compound & space group & case & functional & remark & result \\
\hline
tetragonal HfSiO$_{4}$ & I4$_{1}$/amd, tetragonal & missing Hf atom neighboring Ti at the Hf position (VHf–TiHf), charge 0, atom: O with 1 O at 1.49 Å and 1 Si at 1.70 Å, 1.9 Å from the defect & PBEsol ΔSCF on r²SCAN geometries & such values missed their lab check; less sure, as charge may have moved towards the hole & O 1s core-level shift (CLS) referenced to the ideal bulk crystal 1.61 eV \\
gaseous MoCpCl(CO) & - & name: carbonylchloro(cyclopentadienyl)molybdenum & binary-encounter-Bethe (BEB) theory on G0W0 levels//ωB97X-D3(BJ) & not checked against measurements & total electron impact ionisation cross-section at 8 eV 0.142 Å²; total electron impact ionisation cross-section at 10 eV 0.923 Å²; total electron impact ionisation cross-section at 12 eV 2.31 Å²; total electron impact ionisation cross-section at 15 eV 5.08 Å²; total electron impact ionisation cross-section at 20 eV 10.3 Å²; total electron impact ionisation cross-section at 30 eV 17.5 Å² \\
atomic Cl on Si-terminated PtSi(011) (b < a < c setting) with 15.8 Si per nm² preadsorbed & - & 1.58 nm² cell & RPBE//rev-vdW-DF2 & the same calculation in rev-vdW-DF2 missed its lab check on clean surfaces; the surface itself rearranges; the layer rearranges into a lower form than its reference; the search may have missed a lower arrangement of the layer & adsorption energy E$_{ads}$ (negative = bound) -3.40 eV; change in adsorbate binding energy from the clean surface (positive = weakened, negative = strengthened) 0.08 eV \\
hydroxylated hexagonal La2O3(0001), with 10.0 OH per nm² & - & C atom (in C5H7O2; bonded to H and 2 C) of reacted acetylacetone (enol) (split into C5H7O2 (on La) and H (on O)), coverage 0.83 per nm² & r²SCAN+rVV10 & one of several forms of this termination; the surface is metastable, as it has a lower form; other products may be lower & bonded C–H distance 1.08 angstrom; smallest bonded C–C distance 1.40 angstrom; maximum bond distance r$_{max}$(C–C) 1.42 angstrom; height relative to the topmost heavy atom of the surface before adsorption 2.3 angstrom \\
cubic Mo & Im$\bar{3}$m, cubic & randomly placed Ru atoms on Mo sites, 12.0 per 100 lattice sites & LDA on PBEsol geometries & - & N(E$_{F}$) 0.84 states/(eV atom) \\
rhombohedral Pb$_{2}$ZrTiO$_{6}$ & R3m, rhombohedral & Ag at the Ti position (AgTi) & DD-RSH-CAM & less sure for a partly filled d or f shell & (-/2-) level relative to the valence band maximum 1.14 eV; (-/2-) level's depth below the conduction band minimum 3.27 eV; (2-/3-) level relative to the valence band maximum 1.42 eV; (2-/3-) level's depth below the conduction band minimum 3.00 eV \\
Pd & Fm-3m & in tension along [100], other stresses relaxed & DFT (PBEsol) & past the first instability in r2SCAN & true stress at 37.5% tensile strain 28.4 GPa; true stress at 40% tensile strain 28.3 GPa; true stress at 42.5% tensile strain 28.0 GPa; true stress at 45% tensile strain 27.6 GPa \\
the reaction Ru(PF3)4* → Ru(PF3)3* + PF3* on Al/Ru-terminated RuAl(110) & - & - & RPBE//rev-vdW-DF2 & - & forward activation barrier from the adsorbed reactant 0.32 eV \\
amorphous ternary oxide containing indium and gallium in a mole ratio of 1 to 5 & - & O atom (neighbours Ga at 1.82 Å (which has 4 O), Ga at 1.89 Å (4 O), Ga at 2.12 Å (5 O); 2.59 Å from the defect) at an O vacancy (charge 0; the missing O was bonded to 3 Ga; nearest metals Ga at 1.4 Å, Ga at 1.7 Å, Ga at 2.1 Å, Ga at 3.1 Å and Ga at 3.6 Å) & LAK ΔSCF on r²SCAN geometries & not checked against measurements; a learned potential made the glass & O 1s core-level binding energy shift relative to the O average in the defect-free film -0.42 eV \\
3C-SiC & - & Co interstitial defect (Co$_\text{i}$), charge +1, 2 unpaired electrons, no free-carrier scattering, 1e20 defects/cm³ & r²SCAN + T-matrix and Boltzmann transport & this method missed its lab check on dopants that give free carriers; the defect's scattering is probably a little low; leaves out scattering by the defect's spin or reorientation & avg. phonon-defect scattering rate (ΔIFC only, f = 2 THz) 0.15 ns⁻¹; avg. phonon-defect scattering rate (ΔIFC only, f = 3 THz) 0.92 ns⁻¹; avg. phonon-defect scattering rate (ΔIFC only, f = 4 THz) 3.7 ns⁻¹; avg. phonon-defect scattering rate (ΔIFC only, f = 6 THz) 43 ns⁻¹; avg. phonon-defect scattering rate (ΔIFC only, f = 8 THz) 130 ns⁻¹; avg. phonon-defect scattering rate (ΔIFC only, f = 12 THz) 100 ns⁻¹ \\
pristine (101) facet of anatase TiO$_{2}$ & - & surface Ti atom (bonded to 3 O, and to N of the adsorbate; 0.9 Å above the adsorbate-free surface's top heavy atom) beside the adsorbed product of the step Hf(NMe2)3* → Hf(NMe2)2* + NMe2* (earlier: Hf(NMe2)4 dissociates at its bond to NMe2), coverage 0.86 per nm² & PBEsol ΔSCF on r²SCAN+rVV10 geometries & its lab check passed, but had no case like this; the product may have lower forms; less sure, as electrons probably drifted into a level that the hole pulls down; less sure for a transition metal in a compound & Ti 2p3/2 BE shift from the substrate signal -1.06 eV \\
alpha-Al$_{2}$O$_{3}$ & - & vanadium at the Al position, net spin 0 μB at charge +2 and 1 μB at charge +1 & r2SCAN meta-GGA & this method missed its lab check & (2+/+) level relative to the valence band maximum 1.12 eV; (2+/+) level's depth below the conduction band minimum 6.03 eV \\
a-InGaZnO (In:Ga:Zn = 1:1:4) & - & Zn atom (bonded to 4 O; 3.76 Å from the defect) at an O vacancy (charge 0; the missing O was bonded to 2 In and 2 Zn; nearest metals In at 1.5 Å, Zn at 1.8 Å, Zn at 2.2 Å, Ga at 3.0 Å and In at 3.1 Å) & LAK on r²SCAN geometries & such values missed their lab check; a learned potential made the glass & ⁶⁷Zn NMR quadrupolar coupling parameter C_Q 19.9 MHz \\
ordered Hf$_{0.5}$Zr$_{0.5}$O$_{2}$ & Pc, monoclinic & H interstitial defect neighboring W at the Hf position (H$_\text{i}$–W$_\text{Hf}$), net spin 1 μB at charge -2 and 0 μB at charge -3, in a metastable form at charge -2 & HISS & the host also self-traps holes; such values missed their lab check & photoluminescence linewidth at 0 K for recombination of a valence-band hole with the defect in charge state -3 0.49 eV \\
2H-MoSe$_{2}$ & P6$_{3}$/mmc, hexagonal & Ti interstitial defect (Ti$_\text{i}$), in the growth that favours it most, with chemical potentials relative to the elements of -1.76 eV for Ti & r²SCAN+rVV10 with HSE06 band edges & a lower state may be missing; an unsure finite-size correction; not checked against measurements & charge-state +4 formation energy (E$_{F}$ at the VB maximum) 1.86 eV \\
alpha-Bi$_{2}$Te$_{3}$ & - & P interstitial defect (P$_\text{i}$) & r²SCAN+rVV10 with HSE06 band edges & a lower state may be missing; spin-orbit coupling matters here, and is left out; this method missed its lab check & (3+/-) level relative to the valence band maximum 0.48 eV; (3+/-) level's depth below the conduction band minimum 0.36 eV \\
monoclinic (P21/c) HfO2 with Sr on 3.12% of the cation sites, compensating vacancies on 1.56% of the O sites and uncompensated vacancies on 3.12% of the O sites & - & stress-free, one quasi-random Hf31SrO61 cell & r²SCAN+rVV10 & not checked against measurements & bulk modulus K (VRH) 171 GPa; polycrystalline shear modulus in the Hill approximation 96 GPa \\
hexagonal VSi$_{2}$ & P6$_{2}$22, hexagonal & He interstitial defect (He$_\text{i}$), most stable site, He next to 1 V and 2 Si & r2SCAN meta-GGA & - & lowest of the three local vibrational mode energies of He (host atoms fixed) 66 meV; intermediate ħω of the three localized He modes in a rigid host lattice 87 meV; highest vibrational mode energy ħω of He (host atoms fixed) 93 meV \\
α-quartz SiO2 & P3221 & N on O's site next to interstitial F, net spin 1 μB at charge +1 and 0 μB at charge 0 & r2SCAN meta-GGA & - & offset ΔQ of the potential energy curve minima for charge states +1 and 0 1.88 amu^½ Å; maximum atomic displacement between charge states +1 and 0 0.17 angstrom \\
amorphous ternary oxide containing gallium and zinc in a mole ratio of 1 to 1 & - & O atom (neighbours Ga at 1.81 Å (which has 4 O), Zn at 1.98 Å (4 O), Zn at 2.01 Å (4 O); 3.98 Å from the defect) at interstitial H (charge -1; as H on metal; nearest metals Zn at 1.6 Å, Zn at 2.0 Å, Zn at 3.2 Å, Ga at 3.2 Å and Zn at 3.5 Å) & LAK ΔSCF on r²SCAN geometries & not checked against measurements; a learned potential made the glass; usually not the lowest form at this charge; without the cell's charged background, about 0.2 eV higher per unit of positive charge & O 1s core-level binding energy shift relative to the O average in the defect-free film -0.55 eV \\
a-InGaZnO (In:Ga:Zn = 1:1:2) & - & Zn atom (bonded to 4 O; to 3 O without the defect; 3.40 Å from the defect) at an O vacancy with one H 2.4 Å away (charge -1; as H on metal; the missing O was bonded to 1 In, 1 Ga and 2 Zn; the metals nearest to the vacant site are Zn at 1.5 Å, Zn at 1.6 Å, In at 2.0 Å, Ga at 3.0 Å and Ga at 3.6 Å) & r2SCAN meta-GGA & not checked against measurements; a learned potential made the glass; it may ionize in a larger cell; metals trap two of the electrons, and in HSE06 such forms are almost never as stable as charge +1; includes a lasting rearrangement of the glass; without the cell's charged background, about 0.2 eV higher per unit of positive charge; with the core hole its sign may differ & initial-state Zn 1s core-level binding energy shift relative to the Zn average in the defect-free film 0.15 eV; change in the atom's initial-state Zn 1s binding energy on introducing the defect -0.20 eV \\
cubic ordered AlSb$_{0.125}$As$_{0.875}$ & F$\bar{4}$3m, cubic & H at the Sb position (HSb), an ordered alloy & r2SCAN meta-GGA & - & minimum H–Al interatomic distance in charge state +2 1.92 angstrom; off-center displacement of H (charge state +2) 0.90 angstrom; minimum H–Al interatomic distance in charge state 0 1.66 angstrom; off-center displacement of H (charge state 0) 1.32 angstrom \\
gas-phase dissociation YEt2(OH) → YEt2 + OH & - & - & B2GP-PLYP-D3(BJ)//ωB97X-D3(BJ) & not checked against measurements & bond dissociation energy (BDE) at 0 K 5.57 eV \\
As on Ga's site with added H near the interface of Al2O3 on cation-terminated In0.5Ga0.5As(001) & - & 0.6 Å into the In0.5Ga0.5As from interface 1, the upper cation-terminated (001) face of In0.5Ga0.5As against Al2O3 & HSE06 hybrid DFT & one site in one model; the passivant doesn't stay bonded at the defect & net spin polarization N↑ − N↓ in charge state 0 1 Bohr magnetons; max. Hirshfeld spin per atom (As, q = 0) 0.48 Bohr magnetons \\